Computed values

| compound | symmetry | theory | states at the Fermi level [per eV per atom] |
|---|---|---|---|
| Y6SbP4 | Cmcm | r2SCAN meta-GGA | 0.36 |
| NiPt8Cu2 | No. 12 | r2SCAN meta-GGA | 0.97 |
| MgSc5S6 | No. 12 | r2SCAN meta-GGA | 0.38 |
| Ta3WMo4 | No. 123 | r2SCAN meta-GGA | 0.50 |
| Zr6Fe5Co | No. 71 | r2SCAN meta-GGA | 0.45 |
| Ca5ScAu6 | Cmmm | r2SCAN meta-GGA | 0.66 |
| Bi2MgCoO6 | No. 14 | r2SCAN+U | 0.33 |
| K2LaPaTe4 | No. 10 | r2SCAN+rVV10 | 0.28 |